When Ga8P4As3Sb (P3m1, No. 156) (+2% uniaxial strain along [11-20], other dimensions held) is calculated with GGA-PBEsol, the strain energy E_s is 3.360 meV/atom and the uniaxial stress σ (positive in tension) is 2.579 GPa.
We ran SevenNet-l3i5 (machine-learned potential) on Ga3BP2Sb2 (Cm, No. 8) (+1.5% shear strain between [100] and [010]) and found that its strain energy E_s is 0.480 meV/atom and its shear stress τ is 0.465 GPa.
We ran optB88-vdW on BaPdS2 (Cmcm, No. 63) (-3% biaxial strain in the (001) plane, other dimensions held) and found that its strain energy E_s is 19.75 meV/atom and its mean in-plane normal stress in the tension-positive convention is -4.364 GPa.
We ran r²SCAN on Pd2Co3Pt2Ni (I-4m2, No. 119) (-1.5% biaxial strain in the (100) plane) (remark: doubtful) and found that its strain energy E_s is -5.003 meV/atom.
We ran SevenNet-0 (machine-learned potential) on YbNi2Ge2 (I4/mmm, No. 139) (+1.5% uniaxial strain along [001]) and found that its strain energy E_s is 0.572 meV/atom and its uniaxial stress σ (positive in tension) is 0.768 GPa.
We ran PET-OMat-S (machine-learned potential) on Fe5Ir4 (I4/mmm, No. 139) (+1.2% shear strain between [110] and [001]) (remark: not the ground state) and found that its strain energy E_s is 0.765 meV/atom and its shear stress τ is 1.559 GPa.
When Zr3Bi2Sb (Cmcm, No. 63) (-3% uniaxial strain along [010]) is calculated with GGA-PBEsol (remark: doubtful), the strain energy E_s is 12.43 meV/atom.
When W5Mo (C2/m, No. 12) (+2.4% biaxial strain in the (100) plane) is calculated with EAM (force field), the strain energy E_s is 30.27 meV/atom and the mean in-plane normal stress in the tension-positive convention is 12.33 GPa.
When silver tetrachloroaurate (C2/m, No. 12) (+1.5% uniaxial strain along [001]) is calculated with r²SCAN+D3(BJ), the strain energy E_s is 0.401 meV/atom and the uniaxial stress σ (positive in tension) is 0.440 GPa.
We ran PET-OMat-S (machine-learned potential) on RbTiBr3 (P63/mmc, No. 194) (-0.8% biaxial strain in the (11-20) plane) and found that its strain energy E_s is 0.420 meV/atom and its mean in-plane normal stress in the tension-positive convention is -0.253 GPa.
We ran PET-OMat-S (machine-learned potential) on Co2NiCu2 (C2/m, No. 12) (+1% uniaxial strain along [010]) and found that its strain energy E_s is 0.642 meV/atom and its uniaxial stress σ (positive in tension) is 1.801 GPa.
When La5P4Sb (C2/m) (+1% biaxial strain in the (001) plane, other dimensions held) is calculated with PET-OMat-S (machine-learned potential), the strain energy E_s is 2.814 meV/atom and the mean in-plane normal stress in the tension-positive convention is 1.518 GPa.
We ran GGA-PBEsol on WTeO6 (Cmmm, No. 65) (+0.8% biaxial strain in the (100) plane) and found that its strain energy E_s is 2.481 meV/atom and its mean in-plane normal stress in the tension-positive convention is 3.602 GPa.
We ran r²SCAN+D3(BJ)-ATM on Cs2CaZn2S4 (C2/m, No. 12) (+1% uniaxial strain along [010]) and found that its strain energy E_s is 0.503 meV/atom and its uniaxial stress σ (positive in tension) is 0.610 GPa.
When Mg2SnSiN4 (I-42m) (+1% uniaxial strain along [001], other dimensions held) is calculated with LAK, the strain energy E_s is 0.599 meV/atom and the uniaxial stress σ (positive in tension) is 2.346 GPa.
When LuSF (R-3m, No. 166) (+3.38% shear strain between [0001] and [11-20]) is calculated with PET-OMat-S (machine-learned potential), the strain energy E_s is 1.803 meV/atom and the shear stress τ is 0.940 GPa.
When LiLuS2 (R-3m, No. 166) (-3% biaxial strain in the (0001) plane) is calculated with PET-OMat-S (machine-learned potential), the strain energy E_s is 16.75 meV/atom and the mean in-plane normal stress in the tension-positive convention is -4.754 GPa.
When BaLa2Nb2O9 (I4/mmm, No. 139) (+1% uniaxial strain along [100]) is calculated with PET-MAD-S 1.6+D3(BJ) (machine-learned potential), the strain energy E_s is 0.985 meV/atom and the uniaxial stress σ (positive in tension) is 2.269 GPa.
When Sc6In2CN (P4/mmm) (+2.25% shear strain between [110] and [001]) is calculated with MACE-MPA-0 (machine-learned potential), the strain energy E_s is 2.681 meV/atom and the shear stress τ is 2.079 GPa.
We ran PET-OMat-S (machine-learned potential) on Co3Ag4Cu (P2/m, No. 10) (+1% biaxial strain in the (001) plane) and found that its strain energy E_s is 1.683 meV/atom and its mean in-plane normal stress in the tension-positive convention is 1.797 GPa.
When beta-bismuth(III) oxide (+0.5% biaxial strain in the (001) plane) is calculated with GGA-PBEsol, the strain energy E_s is -0.022 meV/atom and the mean in-plane normal stress in the tension-positive convention is 0.317 GPa.
We ran PET-MAD-S 1.6 (machine-learned potential) on Ga3Al2AsNP3 (C2221) (+0.5% biaxial strain in the (001) plane) and found that its strain energy E_s is 0.451 meV/atom and its mean in-plane normal stress in the tension-positive convention is 0.757 GPa.
We ran r²SCAN on FeSi-type chromium monogermanide (-0.75% uniaxial strain along [111]) (remark: doubtful) and found that its strain energy E_s is 0.498 meV/atom and its uniaxial stress σ (positive in tension) is -1.389 GPa.
When ScAuAl (P-62c, No. 190) (+1.6% biaxial strain in the (10-10) plane) is calculated with SG4 (remark: doubtful: the k-mesh, or the interpolation on it, may be too coarse), the strain energy E_s is 4.982 meV/atom.